First-principles data

crystal; symmetry; case; method; specific surface energy [J/m2]
Zn5Sr2Si3(101) surface; P4mm; -; DFT (r2SCAN); 1.02
Hf6AlN3(30-1) surface; P21/m; -; DFT (r2SCAN); 1.77
NbNdCa2O6(11-3) surface; Pc; -; DFT (r2SCAN); 1.20
In4NiMg(112) surface; Cmcm; non-spin-polarized; DFT (r2SCAN); 0.62